| Formula | Case | Theory | Remark | Surface ionization potential on the side where the vacuum level lies higher [eV] | Ionisation energy I measured to the lower of the slab's two vacuum levels [eV] | Higher-vacuum-level-side electron affinity [eV] | Electron affinity of the surface with the lower vacuum level [eV] | Theoretical bandgap energy (counting any surface states) [eV] |
|---|---|---|---|---|---|---|---|---|
| vacuum-separated ZrO2 (-111) slab containing 6 cation layers and constructed from the monoclinic structure (space group P21/c) | 2×1 cell with bare faces: 1 Si substituted for Zr, 89 Å² cell, dopants in the central layers | one-shot HSE06 on r2SCAN+rVV10 orbitals and geometries | not checked against measurements; the k-mesh can miss a band edge | 7.61 | 7.42 | 2.64 | 2.45 | 5.0 |